Computed values

Compound  Space group  System  Functional  Result
anti-NiAs-type NbN  -  external pressure of 10 GPa  revTPSS  electronic density of states near the Fermi level (within about 0.2 eV) 0.199 states/eV per atom; mean carrier speed at the Fermi energy 4.562 10⁵ m/s
Ca3La4O9  R32  -  DFT (PBEsol)  min. optical phonon freq. at Γ (imag. as negative) -86.56 cm⁻¹; relative permittivity ε_r (electronic contribution, averaged over directions) 4.186; static refractive index n(0) averaged over directions 2.046; birefringence n_∥ − n_⊥ relative to the optic axis -0.013